Computed values

Q: What does GGA-PBEsol give for Ag2NiSn (Pmn21)?
A: The electronic density of states near the Fermi level (within about 0.2 eV) is 0.452 states/eV per atom.

Task: estimate the WC result for the (100) surface plane of WGeSi (I4mm) (4.9 Å thick film).
Answer: electronic density of states near the Fermi level (within about 0.2 eV) 0.489 states/eV per atom

Task: estimate the GGA-PBE result for the (110) surface plane of PtSn4-type IrSn4 (5.6 Å thick film).
Answer: electronic density of states near the Fermi level (within about 0.2 eV) 0.561 states/eV per atom

Q: What does GGA-PBEsol give for the (010) surface plane of NiCu2 (Immm) (10.6 Å thick film)?
A: The electronic density of states near the Fermi level (within about 0.2 eV) is 0.783 states/eV per atom.

Task: estimate the GGA-PBEsol result for the (100) surface plane of orthorhombic WP (14.2 Å thick film).
Answer: electronic density of states near the Fermi level (within about 0.2 eV) 0.480 states/eV per atom

Q: What does DFT-LDA give for the (11-20) surface plane of FePtSi4 (R-3m) (5.7 Å thick film) (remark: doubtful)?
A: The electronic density of states near the Fermi level (within about 0.2 eV) is 0.450 states/eV per atom.

Task: estimate the GGA-PBE result for the (100) surface plane of LiYAlSi2 (Imm2) (8.1 Å thick film) (remark: doubtful).
Answer: electronic density of states near the Fermi level (within about 0.2 eV) 0.310 states/eV per atom

Task: estimate the r²SCAN result for the (110) surface plane of ZrSi2 (Fddd) (8.8 Å thick film).
Answer: electronic density of states near the Fermi level (within about 0.2 eV) 0.522 states/eV per atom

Q: What does DFT-LDA give for a 2D sheet of In2AsBi (P4mm) (2-layer)?
A: The electronic density of states near the Fermi level (within about 0.2 eV) is 0.209 states/eV per atom.

Task: estimate the GGA-PBE result for the (010) surface plane of AgAu2 (Immm) (10.2 Å thick film).
Answer: electronic density of states near the Fermi level (within about 0.2 eV) 0.268 states/eV per atom

Q: What does GGA-PBE give for the (100) surface plane of BaAl4 (I4/mmm) (4.5 Å thick film)?
A: The electronic density of states near the Fermi level (within about 0.2 eV) is 0.708 states/eV per atom.

Task: estimate the GGA-PBEsol result for the (100) surface plane of LiFeP (P4/nmm) (7.4 Å thick film) (remark: doubtful).
Answer: electronic density of states near the Fermi level (within about 0.2 eV) 0.830 states/eV per atom

Task: estimate the GGA-PBE result for the (11-20) surface of EuGe2 (P6/mmm) (8.8 Å film) (remark: doubtful).
Answer: electronic density of states near the Fermi level (within about 0.2 eV) 1.041 states/eV per atom and DOS spin polarization near EF 59.17 %

Task: estimate the GGA-PBE result for ZrTiSi4 (Amm2).
Answer: electronic density of states near the Fermi level (within about 0.2 eV) 0.230 states/eV per atom

Q: What does revPBE give for the (001) surface plane of W2MoSi6 (Fmmm) (13.6 Å thick film)?
A: The electronic density of states near the Fermi level (within about 0.2 eV) is 0.401 states/eV per atom.

Q: What does BLYP give for MnFe6 (C2/m)?
A: The electronic density of states near the Fermi level (within about 0.2 eV) is 0.991 states/eV per atom, the DOS spin polarization near EF is 47.74 % and the highest spin moment of any atom is 2.175 Bohr magnetons.